Calculated properties

* In₂Ag₅Cd (I4/mmm): SevenNet-0 (machine-learned potential) (remark: doubtful: the cell and its end members may not have kept one structure) alloy formation enthalpy from the Pm3̄m parent compounds Ag₃In and Cd₃In -11.51 meV per atom
* In₂AgCd₅ (I4/mmm): vdW-DF-C09 (remark: doubtful: it includes the strain energy of another functional's geometry) alloy formation enthalpy from the Pm3̄m parent compounds Ag₃In and Cd₃In 9.953 meV per atom